Crystal  System  Method  Remark  ¹¹⁵In nuclear quadrupole coupling constant (C_Q) [MHz]
amorphous InGaZnO4  In atom (bonded to 6 O; 3.35 Å from the defect) at an O vacancy (charge +2; the missing O was bonded to 3 In and 1 Ga; nearest metals Ga at 2.1 Å, In at 2.3 Å, In at 2.4 Å, In at 2.5 Å and Zn at 3.1 Å)  HSE06 on r²SCAN geometries  such values missed their lab check, which had only other elements; a learned potential made the glass; includes a lasting rearrangement of the glass  212